Calculations on Na₅NpO₄ (#12) with r2SCAN yield a volume per atom of 17 A^3/atom.